Calculated properties

When thermal ALD of HfSi on Si-terminated HfSi(210) (axes b < c < a) from HfCpCl3, then SiH2I2 (doses: 10 Pa for 2 s then 100 Pa for 10 s, with 5 s purges) is calculated with a mean-field microkinetic model on rev-vdW-DF2 (worse than guessing on published processes) (remark: this model missed its lab check; the model has no sink for the precursor's carbon, so any that stays limits growth; some by-products' volatility is assumed; no growth of HfSi, with solid C favoured; that may be false, as this functional puts deposition too far uphill), the net areal density of Hf atoms added per cycle at 300 °C is 0.00 atoms/nm², the net areal density of Si atoms added per cycle at 300 °C is 0.00 atoms/nm², the net areal density of Hf atoms added per cycle at 400 °C is 0.00 atoms/nm² and the net areal density of Si atoms added per cycle at 400 °C is 0.00 atoms/nm².